Computed values

| Compound | Case | Method | Remark | Activation energy of diffusion [eV] |
|---|---|---|---|---|
| an extra Cl atom in amorphous Ru70Ta30 | mean over cells, without zero-point energy | RPBE on rescaled r²SCAN geometries | not checked against measurements; a most stable site has a host atom moved to another place, and a lower one may have been missed; an unconverged hop may be higher; for H in metallic glasses such barriers are mostly above the measured ones; a learned potential made the glass | 1.84 |
| single F atom inserted into amorphous Ru₈₀P₂₀ | in one cell, at the highest saddle of the easiest endless path, with nearby atoms Ru 2.00, Ru 2.12, P 2.16 Å away, without zero-point energy | RPBE on rescaled r²SCAN geometries | not checked against measurements; a most stable site has a host atom moved to another place, and a lower one may have been missed; for H in metallic glasses such barriers are mostly above the measured ones; a learned potential made the glass | 1.82 |
| single Cl atom inserted into amorphous Al₆₀Ti₄₀ | in one cell, at the highest saddle of the easiest endless path, with nearby atoms Al 2.24, Ti 2.35, Ti 2.42 Å away, without zero-point energy | PBEsol on rescaled r²SCAN geometries | not checked against measurements; a site's energy may be too low, if the glass itself settled; a most stable site has a host atom moved to another place, and a lower one may have been missed; for H in metallic glasses such barriers are mostly above the measured ones; a learned potential made the glass | 2.09 |
| single O atom inserted into amorphous Ru₅₀Zr₅₀ | mean over cells, without zero-point energy | r2SCAN | not checked against measurements; a most stable site has a host atom moved to another place, and a lower one may have been missed; for H in metallic glasses such barriers are mostly above the measured ones; a learned potential made the glass | 2.11 |
| single Cl atom inserted into amorphous Ta₅₀N₃₂O₁₈ | mean over cells, without zero-point energy | PBEsol on rescaled r²SCAN geometries | not checked against measurements; a cell of the glass isn't fully settled; the settled glass's own saddles weren't calculated, which makes the barrier unsure; a most stable site has a host atom moved to another place, and a lower one may have been missed; an unconverged hop may be higher; leaves out a cell with no converged saddle; for H in metallic glasses such barriers are mostly above the measured ones; a learned potential made the glass | 4.72 |
| single Ar atom inserted into amorphous WSi₂ | mean over cells, without zero-point energy | PBEsol on rescaled r²SCAN geometries | not checked against measurements; a site's energy may be too low, if the glass itself settled; a cell of the glass isn't fully settled; the settled glass's own saddles weren't calculated, which makes the barrier unsure; a most stable site has a host atom moved to another place, and a lower one may have been missed; the chain of hops may not join up in DFT; for H in metallic glasses such barriers are mostly above the measured ones; a learned potential made the glass | 4.56 |
| single S atom inserted into amorphous Ti₃₅Si₂₂N₄₃ | in one cell, at the highest saddle of the easiest endless path, with nearby atoms N 1.95, Ti 2.35, Ti 2.46, Ti 2.48, Ti 2.50, Ti 2.93 Å away, without zero-point energy | RPBE on rescaled r²SCAN geometries | not checked against measurements; the glass itself settled at a site, which makes this unsure; the glass itself settled at a saddle, which makes this unsure; a most stable site has a host atom moved to another place, and a lower one may have been missed; for H in metallic glasses such barriers are mostly above the measured ones; a learned potential made the glass | 2.76 |
| single Cl atom inserted into amorphous Ru₃₇Ta₃₇N₂₆ | in one cell, at the highest saddle of the easiest endless path, with nearby atoms Ru 2.25, Ru 2.26, Ru 2.33, Ru 2.37, Ru 2.44, Ta 2.47 Å away, without zero-point energy | RPBE on rescaled r²SCAN geometries | not checked against measurements; a site's energy may be too low, if the glass itself settled; a most stable site has a host atom moved to another place, and a lower one may have been missed; an unconverged hop may be higher; for H in metallic glasses such barriers are mostly above the measured ones; a learned potential made the glass | 3.23 |
| an extra Ar atom in amorphous Ta4N5 | in one cell, at the highest saddle of the easiest endless path, with nearby atoms Ta 2.41, N 2.42, N 2.46, N 2.46, Ta 2.47, N 2.49, N 2.60, N 2.65, Ta 2.79, Ta 2.85, Ta 2.88, Ta 3.06 Å away, without zero-point energy | PBEsol on rescaled r²SCAN geometries | not checked against measurements; a cell of the glass isn't fully settled; the settled glass's own saddles weren't calculated, which makes the barrier unsure; a most stable site has a host atom moved to another place, and a lower one may have been missed; for H in metallic glasses such barriers are mostly above the measured ones; a learned potential made the glass | 5.88 |
| single F atom inserted into amorphous Ir₄₅Ta₅₅ | in one cell, at the highest saddle of the easiest endless path, with nearby atoms Ta 2.06, Ta 2.07, Ta 2.10, Ta 2.43 Å away, without zero-point energy | RPBE on rescaled r²SCAN geometries | not checked against measurements; a site's energy may be too low, if the glass itself settled; a most stable site has a host atom moved to another place, and a lower one may have been missed; the search's rougher settings may have chosen the wrong site or path; an unconverged hop may be higher; for H in metallic glasses such barriers are mostly above the measured ones; a learned potential made the glass | 1.97 |
| an extra F atom in amorphous Ru70Ta30 | in one cell, at the highest saddle of the easiest endless path, with nearby atoms Ru 2.10, Ru 2.19, Ru 2.40, Ta 2.45, Ta 2.46, Ru 2.54 Å away, without zero-point energy | r2SCAN | not checked against measurements; a most stable site has a host atom moved to another place, and a lower one may have been missed; for H in metallic glasses such barriers are mostly above the measured ones; a learned potential made the glass | 2.16 |
| an extra O atom in amorphous Mo36Si18N46 | in one cell, at the highest saddle of the easiest endless path, with nearby atoms Si 1.77, Mo 2.04, Mo 2.14, Mo 2.37, Mo 2.51, Mo 2.61 Å away, without zero-point energy | PBEsol on rescaled r²SCAN geometries | not checked against measurements; a most stable site has a host atom moved to another place, and a lower one may have been missed; for H in metallic glasses such barriers are mostly above the measured ones; a learned potential made the glass | 3.22 |
| an extra Cl atom in amorphous Ta4N5 | in one cell, at the highest saddle of the easiest endless path, with nearby atoms Ta 2.36, N 2.38, N 2.43, N 2.52, N 2.52, Ta 2.58, Ta 2.63, Ta 2.99 Å away, without zero-point energy | r2SCAN | not checked against measurements; a most stable site has a host atom moved to another place, and a lower one may have been missed; for H in metallic glasses such barriers are mostly above the measured ones; a learned potential made the glass | 4.65 |
| single H atom inserted into amorphous TaC | in one cell, at the highest saddle of the easiest endless path, with nearby atoms C 1.44, Ta 1.86, Ta 1.88 Å away, without zero-point energy | r2SCAN | not checked against measurements; the glass itself settled at a site, which makes this unsure; for H in metallic glasses such barriers are mostly above the measured ones; a learned potential made the glass | 1.84 |
| single C atom inserted into amorphous Ti₄₂C₁₇N₄₁ | mean over cells, without zero-point energy | RPBE on rescaled r²SCAN geometries | not checked against measurements; the glass itself settled at a site, which makes this unsure; a most stable site has a host atom moved to another place, and a lower one may have been missed; an unconverged hop may be higher; the glass itself settled at a saddle, which makes this unsure; one hop may have a higher saddle; exchange with the host's own atoms wasn't searched, and may be easier; for H in metallic glasses such barriers are mostly above the measured ones; a learned potential made the glass | 2.94 |
| an extra O atom in amorphous Ni50Zr50 | in one cell, at the highest saddle of the easiest endless path, with nearby atoms Ni 1.92, Zr 2.06, Zr 2.10, Zr 2.17 Å away, without zero-point energy | RPBE on rescaled r²SCAN geometries | not checked against measurements; a site's energy may be too low, if the glass itself settled; a most stable site has a host atom moved to another place, and a lower one may have been missed; for H in metallic glasses such barriers are mostly above the measured ones; a learned potential made the glass | 1.68 |